First-principles data

PET-MAD-S 1.6 (machine-learned potential) run on trigonal ZnCaFr₂I₆ (P3̄m1) finished: volume = 43.5 Å³ per atom
HISS run on rhombohedral Cd₄MgSe₅ (R3m), +2.4% biaxial strain in the (0001) plane, other dimensions held finished: calculated energy gap = 2.03 eV